Calculated properties

With r²SCAN+rVV10, we obtain for C₂₀H₂₀CoN₆O₁₀ (P1̄) an electron effective mass of 8.80 m₀.
With r2SCAN meta-GGA, we obtain for Ti6C3O2N (C2/m) a heat of formation of -1.81 eV atom⁻¹.